Q: What does GGA-PBEsol give for AuInI4 [I-4]?
A: The single-crystal elastic constant C13 is 7.18 GPa, the single-crystal elastic constant C33 is 16.00 GPa, the single-crystal elastic constant C44 is 7.91 GPa, the Poisson's ratio ν$_H$ in the Hill approximation is 0.236, the polycrystalline longitudinal elastic wave velocity v$_l$ is 1.619 km s⁻¹ and the transverse sound velocity v$_t$ of the polycrystalline aggregate is 0.952 km s⁻¹.

Task: estimate the GGA-PBEsol result for LuY$_2$Cu [#123].
Answer: single-crystal elastic constant C13 41.79 GPa, single-crystal elastic constant C33 65.91 GPa, single-crystal elastic constant C44 39.01 GPa, free-carrier plasma energy averaged over all directions 3.707 eV, basal-plane Drude plasma energy ħω_p 4.186 eV and unscreened plasma frequency along c 2.483 eV

Q: What does DFT-LDA give for Sc2Se3 [R-3c]?
A: The single-crystal elastic constant C13 is 59.95 GPa, the single-crystal elastic constant C33 is 121.8 GPa, the single-crystal elastic constant C44 is 40.94 GPa, the Poisson's ratio ν$_H$ in the Hill approximation is 0.320, the polycrystalline longitudinal elastic wave velocity v$_l$ is 4.991 km s⁻¹ and the transverse sound velocity v$_t$ of the polycrystalline aggregate is 2.569 km s⁻¹.

Q: What does GGA-PBEsol give for AgInSiSe4 [I-4]?
A: The single-crystal elastic constant C13 is 26.95 GPa, the single-crystal elastic constant C33 is 49.32 GPa, the single-crystal elastic constant C44 is 24.46 GPa, the Poisson's ratio ν$_H$ in the Hill approximation is 0.269, the polycrystalline longitudinal elastic wave velocity v$_l$ is 3.350 km s⁻¹ and the transverse sound velocity v$_t$ of the polycrystalline aggregate is 1.883 km s⁻¹.

Q: What does rVV10 give for VPt2S5Se [P3m1]?
A: The single-crystal elastic constant C13 is 30.16 GPa, the single-crystal elastic constant C33 is 32.41 GPa, the single-crystal elastic constant C44 is 19.71 GPa, the maximum atom-resolved spin moment is 1.191 μB and the Poisson's ratio ν$_H$ in the Hill approximation is 0.266.

Q: What does GGA-PBEsol give for Sr$_3$S$_2$Te [#164]?
A: The single-crystal elastic constant C13 is 31.84 GPa, the single-crystal elastic constant C33 is 75.14 GPa, the single-crystal elastic constant C44 is 38.25 GPa, the Poisson's ratio ν$_H$ in the Hill approximation is 0.237, the polycrystalline longitudinal elastic wave velocity v$_l$ is 4.478 km s⁻¹ and the transverse sound velocity v$_t$ of the polycrystalline aggregate is 2.630 km s⁻¹.

Q: What does GGA-PBEsol give for SrMgAuAg [#160]?
A: The single-crystal elastic constant C13 is 23.87 GPa, the single-crystal elastic constant C33 is 51.72 GPa, the single-crystal elastic constant C44 is 18.13 GPa, the free-carrier plasma energy averaged over all directions is 5.616 eV, the basal-plane Drude plasma energy ħω_p is 6.240 eV and the unscreened plasma frequency along c is 4.091 eV.

Q: What does HSE06 hybrid DFT give for NbCd$_2$ [#191]?
A: The single-crystal elastic constant C13 is 61.84 GPa, the single-crystal elastic constant C33 is 216.1 GPa, the single-crystal elastic constant C44 is 64.74 GPa, the Poisson's ratio ν$_H$ in the Hill approximation is 0.281, the polycrystalline longitudinal elastic wave velocity v$_l$ is 4.597 km s⁻¹ and the transverse sound velocity v$_t$ of the polycrystalline aggregate is 2.536 km s⁻¹.